crystal  symmetry  case  method  remark  result
Ag1 In1 Zr1  P63/mmc  -  GGA-PBEsol  -  N(E) within ~0.2 eV of E_F 0.728 states/eV per atom; G_Hill 56.65 GPa; aggregate Young's modulus Y (VRH) 145.2 GPa; C11 207.3 GPa; C12 84.72 GPa; C13 65.38 GPa
Be2CdHgS4  I-4  -  HSE  -  D_calc 5.005 g/cc; mean nearest-neighbor separation 2.228 angstrom; lattice constant a 5.459 angstrom; unit-cell parameter c 10.22 angstrom; average distance from the S site to its 2 nearest neighbors 2.123 angstrom
Al3 In1 P3 Sb1  P3m1  -  DFT-LDA  -  V/N 23.3 Å^3/atom
HgPb3Se3Te  R3m  -  HSE  -  ΔH_f -0.39 eV atom⁻¹
Cr1 Mn2 Ru1  Fm-3m  on the lattice of CrMn2Ni  DFT-LDA  -  theoretical energy band gap 0.00 eV
Zr3HfAl8  P3m1  -  MACE-MPA-0 (machine-learned potential)  -  incompressibility 140 GPa
Cu1 La2 Li1 O2 Se2  P-4m2  -  rMS-RPBEl  -  ΔH_f -2.18 eV atom⁻¹
Ag1 Al1 Cd2 S4  I-42m  on the lattice of AgHg2AlS4  DD-r2SCANH  -  theoretical energy band gap 2.97 eV
F6 Mg2 Sr1  P-31m  -  vdW-DF-cx  -  C33 88.31 GPa; C44 43.16 GPa; ν_H 0.305; longitudinal sound speed in the polycrystalline material 5.803 km s⁻¹; isotropic aggregate V_S 3.071 km s⁻¹; Debye temperature from elastic constants 424.8 K
gallium sesquiselenide  I41md  -1.2% biaxial strain in the (001) plane  GGA-PBEsol  without LO-TO splitting  highest phonon wavenumber at q = 0 (without LO–TO splitting) 305 1/cm
HfZrO4  I-4m2  -  GGA-PBEsol  -  lowest zone-centre optic mode frequency (negative when imaginary) 127.0 1/cm; isotropic average of the lattice thermal conductivity tensor at 300 K 14.10 W/m·K; phonon thermal conductivity κ_ph in the plane normal to c at 300 K 17.62 W/m·K; κ_L,c(300 K) 7.075 W/m·K; average lattice thermal conductivity of the isotopically pure crystal at 300 K 14.20 W/m·K
Ge1 O6 Sr1 Te1  P312  -  mBJ  -  theoretical energy band gap 5.25 eV
Al2 In2 N1 P3  Pmm2  +3% uniaxial strain along [010]  GFN1-xTB (tight binding)  without LO-TO splitting  highest phonon wavenumber at q = 0 (without LO–TO splitting) 430 1/cm
ordered Si0.5Ge0.5  Pmma  +3% biaxial strain in the (010) plane  GFN1-xTB (tight binding)  -  V/N 24.1 Å^3/atom
ordered HgSe0.5Te0.5  P3m1  at 0.5 GPa  GGA-PBEsol  -  V/N 31.3 Å^3/atom
S2 Se4 Sn2 V1  P3m1  -  HSE  -  magnetic moment 0.12 μB/atom
BaCd2O3  P-3m1  -  WC  -  theoretical minimum vertical band gap 1.001 eV
As1 B4 P1 Sb2  Pmm2  at 4 GPa  B3PW91  -  theoretical energy band gap 1.35 eV
Fe2 Pd1 Pt1  P4/mmm  +2.4% biaxial strain in the (001) plane, other dimensions held  DFT-LDA  -  N(E) within ~0.2 eV of E_F 0.735 states/eV per atom; average electron speed at the Fermi level 4.094 10⁵ m/s; spin polarization near E_F -41.65 %; maximum atom-resolved spin moment 2.788 Bohr magnetons; strain energy 22.00 meV per atom; mean biaxial stress (tension positive) 10.86 GPa
Sc5In3N8  R-3m  -  HSE  -  V/N 11.7 Å^3/atom
O8 Pt3  R-3  -  GGA-PBEsol  -  ΔH_f -0.28 eV atom⁻¹
SbSeCl  C2/m  +1% biaxial strain in the (100) plane  rVV10  -  lowest zone-centre optic mode frequency (negative when imaginary) 43.43 1/cm
Ag4 Cu1  I4/mmm  -  r²SCAN  -  N(E) within ~0.2 eV of E_F 0.262 states/eV per atom
Be2Cd2STe3  P-4m2  -  MACE-MPA-0 (machine-learned potential)  without LO-TO splitting  highest phonon wavenumber at q = 0 (without LO–TO splitting) 458 1/cm